Simulation summary

a-InGaZnO4 (cooling rate 270 K/ps), Zn atom (bonded to 4 O at 1.88 to 2.17 Å), pristine, quenched model 1 by LAK on r2SCAN geometries (remark: such values missed their lab check; a learned potential made the glass; the sign means little, as η is near 1) -> ⁶⁷Zn quadrupolar coupling constant C_Q 39.4 MHz